amorphous InGaZnO4 with a surface OH density of 6.9 nm⁻², C atom (in C3H8AlO2; bonded to 3 H and C; one of 2 alike) of the adsorbed product of the step O-AlMe(OiPr)* + H2O → O-Al(OH)(OiPr)* + CH4 (earlier: AlMe2(OiPr) monomer binds at O-H and loses Me as CH4), surface coverage 0.86 nm⁻² by HSE06 ΔSCF on r2SCAN+rVV10 geometries (remark: not checked against measurements; one small patch, and a learned potential made the glass; the surface is metastable, as it has a lower form; the product may have lower forms) => core-level C 1s binding-energy shift (relative to C bonded to 3 H and C in gaseous AlMe2(OiPr)) -0.49 eV
gas-phase dissociative ionization e⁻ + InMeBr2 → InBr2⁺ + CH3 + 2 e⁻ by CCSD(T)//ωB97X-D3(BJ) (remark: not checked against measurements) => thermochemical threshold energy at 0 K 10.43 eV
pristine Mo(110), C atom (bonded to H, 2 C and Ru; one of 3 alike) of intact adsorbed (2,4-dimethylpentadienyl)(ethylcyclopentadienyl)ruthenium, surface coverage 0.89 nm⁻² by PBEsol ΔSCF on r2SCAN+rVV10 geometries (remark: not checked against measurements; partly dissociated, with a bond stretched by over 18%) => core-level C 1s binding-energy shift (relative to C bonded to H, 2 C and Ru in gaseous Ru(EtCp)(dmpd), 1.43, 1.43 and 2.22 Å from its heavy neighbours, after adding the adsorbate-free surface's work function) -0.84 eV
ZrO2 with the monoclinic P21/c crystal structure, epitaxial constraint: polar phase (111), biaxial strain +1%, orientation chosen by lowest energy for this phase by r2SCAN+rVV10 => volume per cation site 33.49 Å³, mean in-plane stress (positive if tensile) -4.8 GPa
an extra Ga atom in hydrogenated amorphous silicon carbonitride (SiCN:H) with 39% H, Fermi level at mid-gap by HSE06 on r2SCAN geometries (remark: not checked against measurements; the glass is a bond-switching model) => most stable charge state 1 e
amorphous SiO2 with 4.1 OH per nm², tetrakis(dimethylamido)hafnium adsorbed on a full inhibitor layer of butyltrihydroxysilane (bound by Si(nBu)(OH)3 + H* → SiC4H11O2* + H2O; 2.8 per nm²), 1.45 nm² cell, gas at 10 Pa by transition-state theory on r2SCAN+rVV10 (remark: not checked against measurements; one patch of a glass that a learned potential made; the slab has a lower form; with estimated vibrations) => log10 of the equilibrium fractional coverage by the intact molecule, ignoring reactions (250 °C) -5.9
bare Ru(0001), tetrakis(dimethylamido)hafnium adsorbed on a full inhibitor layer of (dimethylamino)trimethylsilane (bound by SiMe3(NMe2) → SiC5H14N* + ½ H2; 1.9 per nm²), less one molecule per cell,, 1.57 nm² cell by transition-state theory on optB88-vdW//r2SCAN+rVV10 (remark: not checked against measurements; with estimated vibrations) => Arrhenius activation energy of molecular desorption (250 °C) 2.01 eV, log10 of the rate constant of molecular desorption in s⁻¹ (150 °C) -0.4, log10 of the rate constant of molecular desorption in s⁻¹ (250 °C) 4.2, log10 of the rate constant of molecular desorption in s⁻¹ (350 °C) 7.3
Gd-substituted wurtzite Al0.67Sc0.33N (12.5% cation-site substitution), zero stress, single Al26Sc16Gd6N48 SQS, homogeneous polarization switching via the nonpolar h-BN-like phase by HSE06 on r2SCAN+rVV10 geometries (remark: not checked against measurements) => switching barrier 111.6 meV per formula unit